formula & symmetry & functional & result \\
\hline
tetragonal Na$_{3}$Se$_{4}$Ta & I$\bar{4}$2m, tetragonal & sX-LDA & theoretical band gap 2.63 eV \\
tetragonal PdTi$_{2}$V & P4$_{2}$/mmc, tetragonal & HSE & lowest ω$_{opt}$(Γ) (< 0 if imaginary) 143.1 1/cm \\
tetragonal AgLiSc$_{2}$Te$_{4}$ & I$\bar{4}$, tetragonal & M11-L & m$_{e}$* 1.32 m_e \\
trigonal C$_{2}$GeZr & P3m1, trigonal & DD-RSH-CAM & theoretical minimum direct band gap 1.830 eV \\